Computed values

As2MgO8Sn [C2/m, #12] by r²SCAN → specific heat c_v at 298 K 0.505 J g⁻¹ K⁻¹